BaIr2PdGa4 (R-3m), neutral Ga vacancy (10-fold site), 32-atom cell, from the pure elements by DFT (LDA) (remark: doubtful: it includes the strain energy of another functional's geometry) → formation energy E$_f$ 2.02 eV
BaAgAl$_3$ (I4mm), neutral vacant barium site, 25-atom supercell, elemental reference states by DFT-PBEsol → formation energy E$_f$ 3.39 eV
Ti$_2$CN (P3m1), neutral vacant titanium site (site 5 of 6), 48-atom supercell, elemental reference states by DFT-r2SCAN → formation energy E$_f$ 5.50 eV
AgAlSiTe$_4$ (I-4), neutral tellurium-on-silver antisite defect, 35-atom supercell, elemental reference states by DFT-PBEsol → formation energy E$_f$ 1.95 eV